First-principles data

With DD-PBE0 on HSE06 geometries, we obtain for Ti on Hf's site next to Zr on Hf's site in monoclinic HfO2 (P21/c) (charge +1, spin 1/2, about C1 symmetry, nucleus: Ti with 7 O at 1.88 to 2.24 Å, part of the defect, 2.06 Å from the atom with the most spin) (remark: transition-metal guests' couplings missed their lab check; much of the isotropic part may be the PAW potential's error; the orbital term is left out, and may be large) an isotropic hyperfine parameter a for ⁴⁷Ti of 3.17 MHz.
With DFT (r2SCAN), we obtain for wurtzite-type ZnO containing Ge at 2.08% of cation sites and charge-balancing cation vacancies at 2.08% of cation sites (stress-free, Zn46GeO48 SQS supercell, one configuration) (remark: the same calculation in r2SCAN+rVV10 missed its lab check) an in-plane optical dielectric constant (perpendicular to c) of 4.29 and an ε_∞,∥ of 4.36.
With optB88-vdW//rev-vdW-DF2, we obtain for Cl adatom on Si-terminated NiSi2(111) at an Si precoverage of 13.0 nm⁻² (in-plane cell area 1.15 nm²) (remark: the same calculation in rev-vdW-DF2 missed its lab check on clean surfaces) an adsorption energy E_ads (negative = bound) of -3.62 eV and an adsorption energy relative to that on the clean surface (positive = destabilized) of -0.06 eV.
Calculations on the (Si_Al + Mg_Al) complex in theta-aluminum(III) oxide (C2/m) (ground-state configuration in each charge state) with DFT (r2SCAN) (remark: the pair may not be bound; not checked against measurements) yield a relaxation volume ΔV_rel of the -2 charge state, Fermi energy at the valence band edge of 10.1 Å^3, a relaxation volume of the defect with charge -2, electron chemical potential at the CBM of -4.2 Å^3, a slope of defect formation energy vs. (001) biaxial tensile strain, charge state -2, Fermi level at VBM of -107 meV/% and a dE^f/dε under [100] uniaxial tension, charge state -2, E_F = E_V of -83 meV/%.
Calculations on the etch step (*N)2(*NH)Si(NH2) + HBr(g) → (*N)2(*NH)SiBr + NH3(g) (HBr replacing NH2) on β-Si3N4(0001) with surface densities of 6.0 NH2/nm² and 6.0 NH/nm² (surface area of 1.50 nm² per cell) with ωB97M-V//r²SCAN+rVV10 with a CCSD(T) cluster correction (remark: r2SCAN+rVV10 missed its lab check on barriers; a higher saddle may lie on the way; the saddle covers only a later part of the step) yield a reaction barrier with respect to the adsorbed reactant of 1.95 eV.
Calculations on the band of the antisymmetric Mo-C stretch of C bonded to Mo and O (mixed with the skeletal bend at C bonded to Mo and O; skeletal bend at Mo bonded to five C and O; 3 modes per cell) at the reacting site after the step Mo(CO)6 → Mo(CO)5* + CO on α-cristobalite SiO2(101) with 4.9 single silanols per nm² (1.6 nm² cell) with DFT-PBEsol (remark: the product may have lower forms) yield a mean length of the bonds involved in the stretch of 2.038 angstrom.
Calculations on (111) cleavage through a layer of substitutional Sn on Cu sites in copper (Cu) (Fm-3m) (Sn at the cleaved surface after relaxation, Sn areal density 9.04 nm⁻², i.e. 1 per 2 in-plane primitive cells, uncharged cell, interlayer spacing 2.06 Å at the cut) with DFT (r2SCAN) yield a vacuum work function (of the face with Sn) of 3.87 eV.
Calculations on one impact of a neutral 50 eV Ar atom on pristine TiN(100) (incident at 75° from the normal, on a line that passes 1.63 Å from N at the top and 1.45 Å from Ti 0.2 Å below the top, slab at 0 K) with r²SCAN molecular dynamics (remark: one trajectory, not a mean) yield a kinetic energy of the remaining atoms at the end of the simulation (213 fs) of 1.81 eV, a change in potential energy ΔU at the end of the trajectory, t = 213 fs of 1.46 eV and an energy lost to the surrounding solid (modeled as damping) by the end of the simulation at 213 fs of 1.04 eV.
Calculations on CH3C(CH)O adsorbed on Al-terminated NiAl(100) with rev-vdW-DF2 yield a closest C(ads)–Al(surf) contact of 2.05 angstrom, a closest O(ads)–Al(surf) contact of 1.83 angstrom, a max. C-H bond length (adsorbate) of 1.10 angstrom, a longest C-C bond length in the adsorbate of 1.50 angstrom and a length of the C–O bond in the adsorbed state of 1.31 angstrom.
Calculations on an O atom (bonded to 1 In, 1 Ga and 1 Zn; 2.78 Å from the defect) at an O vacancy with one H 2.1 Å away (charge -1; as H on metal; the missing O was bonded to 2 Ga and 1 Zn; the metals nearest to the vacant site are Ga at 1.4 Å, Ga at 1.4 Å, Zn at 2.1 Å, In at 3.1 Å and Zn at 3.1 Å) in a-In–Ga–Zn–O with cation ratio In:Ga:Zn = 1:1:2 with LAK on r²SCAN geometries (remark: such values missed their lab check; a learned potential made the glass; metals trap two of the electrons, and in HSE06 such forms are almost never as stable as charge +1) yield a C_Q(¹⁷O) of 4.86 MHz.
With ωB97X-D3(BJ), we obtain for the transition state of the gas-phase protolysis Rh(hfac)(CO)2 + HI → RhI(CO)2 + Hhfac (singlet path; Hhfac: hexafluoroacetylacetone (enol), hfac: hexafluoroacetylacetonate) a distance between the H and O atoms of the bond being made of 1.87 angstrom and a H–O Mayer bond order (forming bond) of 0.04.
With LAK on r²SCAN geometries, we obtain for an In atom (bonded to 5 O; 3.16 Å from the defect) at an O vacancy (charge +2; the missing O was bonded to 1 In and 1 Ga; nearest metals In at 2.3 Å, Zn at 2.9 Å, Ga at 3.1 Å, In at 3.2 Å and In at 3.3 Å) in amorphous InGaZnO4 (cooled at 3 K/ps) (remark: such values missed their lab check, which had only other elements; a learned potential made the glass; includes a lasting rearrangement of the glass) a ¹¹⁵In nuclear quadrupole coupling constant (C_Q) of 231 MHz.
Calculations on the reaction Al-O + HF → Al-F + H-O of one molecule with one Al-O bond in LaAlO3 (amorphous) (single site chosen for a low-energy product: bond length 1.76 Å, Al under attack bound to 4 O, departing O bound to 2 Al and 1 La with angles of 95° and 121° to that bond) with PBE0-D3(BJ) on r²SCAN+rVV10 geometries (remark: a learned potential made the glass; the molecule falls apart with no barrier; the attacked bond doesn't fully break) yield a calculated HOMO–LUMO gap of the product cell at Γ of 6.14 eV.
Calculations on an In atom (with a share of the trapped electrons; neighbours O at 2.13, 2.14 and 2.16 Å; nearest metal Zn at 2.72 Å; 1.57 Å from the defect) at an O vacancy with one H 2.5 Å away (charge -1; as H on metal; the missing O was bonded to 1 In and 3 Zn; the metals nearest to the vacant site are In at 1.6 Å, Zn at 1.8 Å, Zn at 1.8 Å, Zn at 2.1 Å and In at 3.4 Å) in non-crystalline In-Zn oxide of metal composition In:Zn = 1:2 with DFT (r2SCAN) (remark: not checked against measurements; a learned potential made the glass; it may ionize in a larger cell; metals trap two of the electrons, and in HSE06 such forms are almost never as stable as charge +1; without the cell's charged background, about 0.2 eV higher per unit of positive charge; with the core hole its sign may differ) yield an In 1s binding energy shift without final-state effects, relative to the In average in the defect-free film of 0.42 eV and a change in the atom's initial-state In 1s binding energy on introducing the defect of 0.03 eV.
With RPBE//rev-vdW-DF2, we obtain for the reaction Al(CH3CH(CH2)CH3)(Me-amd)* → Al(CH3CH(CH2)CH3)* + Me-amd* on Al-terminated Ni2Al3(10-11) (Me-amd: N,N'-dimethylacetamidinate) (remark: this method puts whole depositions too far uphill) a ΔE_rxn (species adsorbed separately) of -0.54 eV.
With DFT (r2SCAN), we obtain for interstitial He diffusion in intermetallic OsAl (Pm-3m) (at the highest-energy saddle point for 3D diffusion, He coordinated by 1 Os and 2 Al) (remark: rough, from a coarse k-mesh) a relaxation volume ΔV_rel of 7.9 Å^3.
With r²SCAN on HSE06 geometries, we obtain for the (N_O + Mg_In) complex in bixbyite diindium trioxide (Ia-3) (q = +2, S = 1, 6-coordinate In site, mean In–O distance 2.19 Å, near-C1 symmetry) a total spin population on the In atoms of 0.05 electrons, a total spin population on the Mg atoms of 0.01 electrons, a total spin population on the N atoms of 1.22 electrons and a total spin population on the O atoms of 0.73 electrons.
With r²SCAN ΔSCF on r²SCAN+rVV10 geometries, we obtain for a surface O atom (bonded to H and Ga, and to In of the adsorbate; donating an H bond to O; level with the adsorbate-free surface's top heavy atom; one of 2 alike) beside the adsorbed product of the step O-H* + InMe3 → O-InMe2* + CH4 on GaN(0001) with 0.75 ML OH and 0.25 ML H2O together capping every top Ga atom (adsorbed at an areal density of 0.95/nm²) (remark: its lab check passed, but had no case like this; the slab has an unscreened polarization field; the surface is metastable, as it has a lower form; the slab's own field lowers the top's lines by roughly 0.2 eV against the substrate's; the product may have lower forms) an O 1s core-level binding energy (CLBE, from the surface's pre-adsorption vacuum level, aligned to one measured peak) of 536.52 eV.
With LAK on r²SCAN geometries, we obtain for a Ga atom (neighbours O at 1.82, 1.86, 1.87 and 1.91 Å; nearest metal In at 3.16 Å; 2.28 Å from the defect) at an O vacancy (charge +2; the missing O was bonded to 2 Ga and 1 Zn; nearest metals Zn at 2.0 Å, Ga at 2.3 Å, Ga at 2.6 Å, In at 3.0 Å and Ga at 3.7 Å) in a-In–Ga–Zn–O with cation ratio In:Ga:Zn = 1:4:1 (remark: such values missed their lab check; a learned potential made the glass; includes a lasting rearrangement of the glass) a ⁷¹Ga quadrupolar coupling constant C_Q of 11.0 MHz and an electric field gradient asymmetry parameter of 0.27.
Calculations on SiH2SiH2* → 2 SiH2* on Si-terminated Mo3Si(110) with 5.9 nm⁻² of preadsorbed O (in-plane cell area 1.35 nm²) with RPBE//rev-vdW-DF2 (remark: the layer rearranges into a higher form than its reference, and a lower one may exist; the saddle has no imaginary mode on a rigid slab) yield a transition-state energy relative to the separately adsorbed products of 0.54 eV.
Calculations on Ti_Ta in tantalum(III) nitride (TaN) (P-62m) (most stable of the symmetry-inequivalent sites, chemical-potential limits from the pure elements or the onset of spontaneous vacancies, other compounds neglected) with PBEsol on r²SCAN geometries (remark: not checked against measurements; may not be converged with the cell's size) yield a defect formation energy of dissolved Ti, Ta-rich chemical potentials, bulk Ti reference of -1.39 eV and a defect formation energy of dissolved Ti, N-rich chemical potentials, bulk Ti reference of -4.08 eV.
With optB88-vdW//rev-vdW-DF2, we obtain for CH adsorbed on Ir(211) already carrying 3.7 O adatoms per square nanometre (in-plane cell area 1.09 nm²) (remark: the same calculation in rev-vdW-DF2 missed its lab check on clean surfaces) an E_f (vs. CH4(g), H2(g)) of 0.80 eV and an adsorption energy relative to that on the clean surface (positive = destabilized) of 0.29 eV.
Calculations on Sb_N in wurtzite aluminium nitride (P63mc) (charge +1, spin 1/2, about C3v symmetry, nucleus: N with 4 Al at 1.87 to 1.92 Å, 3.29 Å from the atom with the most spin, mean of 3 alike) with DD-PBE0 on HSE06 geometries yield an a_iso(¹⁴N) of 6.22 MHz, a nitrogen-14 anisotropic hyperfine parameter (A∥ − a)/2 of 1.98 MHz, a ¹⁴N NQCC of 0.44 MHz and a spin density integrated over the atom's Voronoi cell of 0.039 electrons.
Calculations on an isolated Ni adatom at the B-type step (triangular microfacet) on Pt(111) with DFT-PBEsol (remark: the same calculation in r2SCAN+rVV10 missed its lab check on metal adatoms) yield an E_ad at the lower side of the step edge (isolated-atom reference, negative = stable) of -5.020 eV.
With optB88-vdW on rev-vdW-DF2 geometries, we obtain for an ordered monolayer of the phosphonic acid C18H39O3P (R-PO(OH)2 → RPO3H* + ½ H2, R = octadecyl) on bare Ni(111) (4.81 molecules per nm², 1 per cell) (remark: not checked against measurements; uncertain by about 0.2 μB) an adsorption-induced change in the spin magnetic moment of the ferromagnetic slab of 0.2 μB per molecule.
Calculations on cubic BN (F-43m) with Ge on 3.12% of the N sites (2.7×10²¹ cm⁻³) (periodic array of neutral dopants, at the undoped r2SCAN lattice, site symmetry 3m, no spin-orbit coupling) with HSE06 on r²SCAN geometries (remark: not checked against measurements; another form is close in energy, and other methods may prefer it; other states lie between the host-like edges) yield a calculated ΔE_g on doping (host-like band edges) of 0.433 eV and a calculated bandgap from the top of the filled bands to the bottom of the empty bands in the doped cell, on the sampled k-mesh of 1.198 eV.
Calculations on Ti_La in hexagonal lanthanum sesquioxide (net magnetization 0 μB (q = +1), 1 μB (q = 0)) with HISS (remark: such barriers missed their lab check, and real ones can be far lower) yield a classical e⁻ capture barrier (CCD curve crossing, q_initial = +1) of 0.00 eV and a nonradiative electron capture barrier in the Marcus approximation, charge state +1 before capture of 0.00 eV.
With r²SCAN+rVV10, we obtain for Pd_i in MgZnSe2 (magnesium zinc selenide) (P-4m2) (alloy with ordered site occupancies) (remark: this charge state isn't settled) a Bader charge of the Pd atom in charge state +2 of 0.22 e.
With optB88-vdW//rev-vdW-DF2, we obtain for the reaction CH3CHCH* → CH3CCH* + H* on Al/Ru-terminated RuAl(110) (remark: not checked against measurements) a ΔE_rxn (species adsorbed separately) of -0.68 eV.
With LAK on r²SCAN geometries, we obtain for InAlP2 (P-4m2) with Cd on 3.12% of the In sites (3.4×10²⁰ cm⁻³) (ordered alloy, periodic array of neutral dopants, at the undoped r2SCAN lattice, no spin-orbit coupling) (remark: not checked against measurements) a calculated bandgap of the undoped material of 2.322 eV.
With r²SCAN+rVV10, we obtain for monoclinic (P21/c) HfO2 with Sr on 6.25% of the cation sites and Ta on 12.5% of the cation sites (stress-free, one quasi-random Hf26Ta4Sr2O64 cell) a mean net Bader charge of Ta of 3.02 e, a mean net Bader charge of Hf of 2.72 e, a mean net Bader charge of Sr of 1.58 e and a mean net Bader charge of O of -1.34 e.
Calculations on the aqueous oxidation of the Si-Ge bond of Si(GeH3)(OH)F-GeH3 (a cluster model of SiGe) by peracetic acid (3 further explicit waters, etchant at 1 mol/L, multistep oxidation) with LC-ωPBE-D3(BJ)/SMD//B3LYP-D4 (remark: this method missed its lab check; ωB97M-V's barriers for Ge and SiGe are far above those from measured etch rates) yield an activation free energy at 25 °C (largest rise from the reactants or any earlier minimum) of 83.6 kJ/mol and a log10 k (Eyring, per bond, k in s⁻¹, 25 °C, 1 M etchant) of -1.9.